Computed values

With r2SCAN meta-GGA, we obtain for rhombohedral Ba₇Hf(BO₃)₆ in R3̄, No. 148 an electrons per atom (filled shells, Ba 5p) of 5.9, a band centre from the valence band top (filled shells, Ba 5p) of -10.51 eV, an electrons per atom (filled shells, Hf 5d) of 1.8, a band centre from the valence band top (filled shells, Hf 5d) of -4.07 eV, an electrons per atom (filled shells, B 2p) of 1.1 and a band centre from the valence band top (filled shells, B 2p) of -3.91 eV. Calculations on orthorhombic La₂PtSn in Amm2, No. 38 with r2SCAN meta-GGA yield an interband ε2 (0.5 eV) of 32, an interband ε2 (0.75 eV) of 29, an interband ε2 (1 eV) of 26, an interband ε2 (1.25 eV) of 25, an interband ε2 (1.5 eV) of 26 and an interband ε2 (2 eV) of 17. With r²SCAN shifted to the HSE06 gap, we obtain for monoclinic SrZnBe₂F₈ in C2/m, No. 12 a refractive index at long wavelengths of 1.40, an electronic permittivity of 1.95, a refractive index at 589 nm of 1.40, a birefringence at long wavelengths of 0.016, a birefringence at 589 nm of 0.016 and a Abbe number of 120. Calculations on orthorhombic TlZr₂TaO₈ in Cmmm, No. 65 with HSE06 hybrid DFT yield a calculated least direct gap of 3.23 eV, a calculated band gap with spin-orbit coupling of 3.25 eV and a calculated least direct gap with spin-orbit coupling of 3.25 eV. Calculations on cubic PtCuSi in F4̄3m, No. 216 with r2SCAN meta-GGA yield a unscreened plasma energy of free electrons of 8.59 eV, a lowest plasmon of 20.51 eV, a plasmonic quality −ε1/ε2 at 633 nm of 4.3, a sunlight absorbed by an opaque piece of 18 %, a daylight through a 10 nm film of 51 % and a mean interband ε2 from 800 to 2500 nm of 26. Calculations on tetragonal Y₂NiCu₃Ga₄ in P4̄m2, No. 115 with r2SCAN meta-GGA yield a nearest neighbours (Cu–Ga) of 2.38 Å, a nearest neighbours (Ni–Ga) of 2.39 Å and a nearest neighbours (Y–Cu) of 3.11 Å. With r2SCAN meta-GGA, we obtain for tetragonal Sr₂Pd₅Sb₂ in P4/mmm, No. 123 a density of 8.00 g/cm³. With r2SCAN meta-GGA, we obtain for La2NiGa6 in Fm-3m a volume of 19.6 Å³/atom. Calculations on Sc7Te in Cmcm with r2SCAN meta-GGA yield an electrons per atom (filled shells, Sc 3d) of 1.9, a band centre from the Fermi level (filled shells, Sc 3d) of -0.85 eV, an electrons per atom (filled shells, Te 5s) of 1.7, a band centre from the Fermi level (filled shells, Te 5s) of -12.70 eV, an electrons per atom (filled shells, Te 5p) of 4.6 and a band centre from the Fermi level (filled shells, Te 5p) of -4.52 eV. Calculations on trigonal ordered Rb₁.₅Na₀.₅MoO₄ in P3̄m1, No. 164 with r2SCAN meta-GGA yield a mean Bader basin volume (Rb) of 25.4 Å³, a mean Bader basin volume (Na) of 8.6 Å³, a mean Bader basin volume (Mo) of 11.1 Å³ and a mean Bader basin volume (O) of 18.7 Å³. With r²SCAN+rVV10, we obtain for monoclinic CsBiSnTe₃ in P2₁/m, No. 11 a quadrupole coupling size (Bi) of 27.6 MHz, a highest NQR line (Bi) of 4.58 MHz, a field gradient Vzz (Sn) of -11.1 ×10²¹ V/m² and a field gradient's asymmetry (Sn) of 0.16. With r2SCAN meta-GGA, we obtain for orthorhombic Mg₆Zn₂In in Immm, No. 71 a nearest neighbours (Zn–Zn) of 2.46 Å, a nearest neighbours (Mg–Zn) of 2.70 Å, a nearest neighbours (Zn–In) of 2.97 Å and a nearest neighbours (Mg–In) of 3.00 Å. Calculations on the 193Ir Mössbauer spectrum of CsKIrF6 in P312 with r2SCAN meta-GGA yield an isomer shift against Ir metal (Ir) of -1.68 mm/s. With r2SCAN meta-GGA, we obtain for tetragonal Ba₃ZrNb₅O₁₂ in P4/nmm, No. 129 a formation energy of -3.00 eV/atom. Calculations on orthorhombic Ba₆Ti₅S₁₅F in C222₁, No. 20 with HSE06 hybrid DFT yield a sizes of the largest moments within atomic spheres (Ti) of 0.39 μB. With r2SCAN meta-GGA, we obtain for orthorhombic MnSb₂S₄ an electron density of states mass of 0.88 m_e, an effective density of conduction states at 300 K of 2.1e+19 per cm³, a distance to the next conduction band of its spin of 0.01 eV, a hole mass of 1.7 m_e, a hole density of states mass of 2.3 m_e and an effective density of valence states at 300 K of 8.5e+19 per cm³. With r2SCAN meta-GGA, we obtain for monoclinic VPd₆Au₃ in P2₁/m, No. 11 a magnetisation of 0.12 T and a spin polarisation at Fermi level of 40 %. Calculations on EuMgNiH4 in P213 with HSE06 hybrid DFT yield a calculated least direct gap of 2.37 eV. Calculations on tetragonal Zr₂PtAu₃ in P4mm, No. 99 with r2SCAN meta-GGA (remark: metallic, and in good metals electrons carry most of the heat) yield a bulk over shear modulus of 2.78, a longitudinal sound speed of 4.18 km/s, a transverse sound speed of 2.06 km/s, a mean sound speed of 2.31 km/s, a Debye temperature of 261 K and a minimum lattice thermal conductivity of 0.66 W/(m K). With r2SCAN meta-GGA, we obtain for trigonal Ba₃CaRu₂O₉ in P3̄m1, No. 164 an elastic constant (C11) of 241 GPa, an elastic constant (C12) of 82.3 GPa, an elastic constant (C13) of 83.8 GPa, an elastic constant (C33) of 214 GPa, an elastic constant (C44) of 84.1 GPa and an elastic constant (C14) of -8.5 GPa. Calculations on trigonal Ce₂SbBr₂ in P3̄m1, No. 164 with HSE06 hybrid DFT yield a calculated band gap of 0.00 eV. Calculations on orthorhombic HgBeTe₂ in Pna2₁, No. 33 with r²SCAN+rVV10 yield an elastic constant (C44) of 20.5 GPa, an elastic constant (C55) of 19.8 GPa and an elastic constant (C66) of 24.0 GPa. Calculations on orthorhombic La₃Pd₂Ge₃ in Cmcm, No. 63 with r2SCAN meta-GGA yield an electrons per atom (filled shells, La 5d) of 2.0, a band centre from the Fermi level (filled shells, La 5d) of -2.22 eV, an electrons per atom (filled shells, La 4f) of 0.2, a band centre from the Fermi level (filled shells, La 4f) of -1.53 eV, an electrons per atom (filled shells, Pd 4d) of 9.2 and a band centre from the Fermi level (filled shells, Pd 4d) of -3.28 eV. With r2SCAN meta-GGA, we obtain for tetragonal TaNb₁₄In in P4/mmm, No. 123 a volume of 18.2 Å³/atom.